DFT results

DFT (PBEsol) predicts that neutral antisite cobalt on the aluminum sublattice (Co(Al)) (next to 2 Al, 5 Co and 3 Cu) in Co₂Cu₂Al₃ (No. 8) (35-atom host supercell) has a density of electronic states g(E) within roughly 0.4 eV on either side of the Fermi level of 0.631 states/eV per atom, a DOS spin polarization near E_F of -40.26 %, a net μ_spin per cell of 9.61 μB and a maximum site-projected spin moment of 1.527 μB.